Computed values

According to rev-vdW-DF2, ScZn2 intermetallic (P63/mmc, no. 194) has a nearest-neighbor Sc-Sc distance of 3.163 Å, a closest Sc-Zn contact of 3.003 Å and a nearest-neighbor Zn-Zn distance of 2.550 Å.